Computed values

| Formula | Space group | Case | Functional | Remark | Lattice thermal conductivity at 300 K (with only the defect's force-constant change) [W/(m K)] |
|---|---|---|---|---|---|
| 4H-SiC | P63mc, hexagonal | gallium dopant on a carbon site (Ga(C)), 4H polytype, hexagonal (h) C site, charge -1, no free-carrier scattering, 1e20 defects/cm³, averaged over directions | HSE06 (partly with r2SCAN force constants) + T-matrix and Boltzmann transport | the same calculation in r2SCAN missed its lab check on dopants that give free carriers; the defect's scattering is probably a little low | 284 |